Computed values

r2SCAN+D3(BJ)-ATM gives C$_{22}$H$_{32}$Se$_4$ [P$\bar{1}$, No. 2] (in the C$_{22}$H$_{32}$S$_4$ lattice) a theoretical E$_g$^dir of 1.702 eV.
HISS gives MnNiSn [P6$_3$/mmc, No. 194] (in the MnNiGe lattice) a theoretical band gap of 0.0 eV.
PET-MAD-S 1.6 (machine-learned potential) gives La$_4$In$_3$ [R$\bar{3}$, No. 148] a wavenumber of the lowest-lying optical phonon at the Brillouin zone centre (negative if imaginary) of 11.28 cm^-1.
MACE-MPA-0 (machine-learned potential) predicts that MnPd$_4$Au [P$\bar{1}$, No. 2] has a Debye characteristic temperature from elastic data of 268.4 K.
DFT (LDA) gives MoSiC$_2$ [P$\bar{4}$m2, No. 115] (pressure: 2.5 GPa) a wavenumber of the lowest-lying optical phonon at the Brillouin zone centre (negative if imaginary) of 200.7 cm^-1.
r2SCAN+D4 predicts that SbS [P$\bar{3}$m1, No. 164] (ε$_{biax}$ = +1% in the (0001) plane) has a strain energy E$_s$ of 1.417 meV/atom and an average in-plane stress (tensile positive) of 0.866 GPa.
DFT (r2SCAN) predicts that Ga$_5$AlN$_4$P$_2$ [R3, No. 146] has a harmonic mean of the directional hole effective masses of 0.487 m_0.
HSE06@PBE gives a 2D slab of Sb$_4$S$_3$Se$_3$ (remark: doubtful) an electron affinity (EA) of 4.2 eV.
PET-OMAD-S+D3(BJ) (machine-learned potential) predicts that Sc4GaN5 [I-4m2] (remark: without LO-TO splitting) has a top zone-centre optical mode of 697 cm^-1.
DFT (r2SCAN) gives Sc$_2$MnPt$_9$ [I4/mmm, No. 139] (remark: not the ground state) a density of electronic states g(E) within roughly 0.4 eV on either side of the Fermi level of 0.710 states/eV per atom, a spin polarisation in the vicinity of the Fermi level of 11.57 % and a largest atomic spin magnetic moment of 4.241 μB.
DFT-PBEsol gives Mo3C2 [Cmcm] (on the lattice of Fe3C2) a bulk modulus K of 1018 GPa.
DFT-PBEsol gives Cu$_3$AsS$_4$ [P$\bar{4}$3m, No. 215] (ε$_{biax}$ = -0.8% in the (001) plane) a density of electronic states g(E) within roughly 0.2 eV on either side of the Fermi level of 0.302 states/eV per atom, a strain energy E$_s$ of 0.617 meV/atom and an average in-plane stress (tensile positive) of -0.668 GPa.
DFT-PBEsol gives PtPd$_7$ [Cmmm, No. 65] (under uniaxial strain of +1.5% in the [001] direction) a density of electronic states g(E) within roughly 0.2 eV on either side of the Fermi level of 2.085 states/eV per atom, a strain energy E$_s$ of 0.870 meV/atom and an axial stress under uniaxial loading (tensile positive) of 1.533 GPa.
DFT (LDA) gives LaZnGa [Imm2, No. 44] (remark: doubtful: it includes the strain energy of another functional's geometry) a formation energy per atom of -0.5 eV/atom.
DFT (r2SCAN) gives ordered Ba0.5Sr0.5RhO3 [P3m1, no. 156] (+2.4% equibiaxial strain in (0001)) an a-axis lattice constant of 5.807 Å, a lattice parameter c of 5.014 Å, a volumetric mass density of 5.973 g/cm3, an average nearest-neighbor distance ⟨d$_{NN}$⟩ of 2.135 Å, a shortest Rh–neighbor distance in the first coordination shell of 1.999 Å and a d$_{max}$ from Rh to its first coordination shell of 2.026 Å.
DFT-PBEsol gives Mn$_2$NiGe [P4/mmm, No. 123] a wavenumber of the lowest-lying optical phonon at the Brillouin zone centre (negative if imaginary) of 176.5 cm^-1.
PET-OMat-S+D3(BJ) (machine-learned potential) predicts that Hg$_4$SSe$_3$ [Pmm2, No. 25] has a shear modulus (VRH average) of 14.15 GPa, a Young's modulus E in the Hill approximation of 38.71 GPa, a VRH Poisson's ratio of 0.368, a longitudinal wave velocity of the polycrystalline aggregate of 2.953 km s⁻¹, an aggregate shear-wave velocity V$_S$ of 1.348 km s⁻¹ and a Debye characteristic temperature from elastic data of 148.0 K.
WC gives BaHgBi [P63/mmc] a theoretical band gap of 0.0 eV.
mBEEF gives La5V2O12 [C2/m] (spins ferromagnetic) (remark: doubtful: it includes the strain energy of another functional's geometry) a formation energy per atom of -3.5 eV/atom.
DFT-PBEsol gives Fe$_5$CoGa$_2$ [Pbam, No. 55] a cell volume per atom of 12 Å3/atom.
Stillinger-Weber (force field) gives Cd$_6$SSe$_2$Te$_3$ [Pm, No. 6] a shear modulus (VRH average) of 25.05 GPa, a Young's modulus E in the Hill approximation of 64.02 GPa, a VRH Poisson's ratio of 0.278, a longitudinal wave velocity of the polycrystalline aggregate of 3.773 km s⁻¹, an aggregate shear-wave velocity V$_S$ of 2.092 km s⁻¹ and a Debye characteristic temperature from elastic data of 222.9 K.
MACE-MPA-0 (machine-learned potential) gives Ni9AlSn2 [P4/mmm] a bulk modulus K of 170 GPa.
SevenNet-l3i5 (machine-learned potential) gives HfNi$_3$ [Pmmn, No. 59] (in the NbNi$_3$ lattice) a shear modulus (VRH average) of 52.82 GPa, a Young's modulus E in the Hill approximation of 146.8 GPa, a VRH Poisson's ratio of 0.390, a longitudinal wave velocity of the polycrystalline aggregate of 4.964 km s⁻¹, an aggregate shear-wave velocity V$_S$ of 2.111 km s⁻¹ and a Debye characteristic temperature from elastic data of 306.8 K.
DFT-PBEsol predicts that RuCoIr$_6$ [P4/mmm, No. 123] has a density of electronic states g(E) within roughly 0.2 eV on either side of the Fermi level of 1.118 states/eV per atom.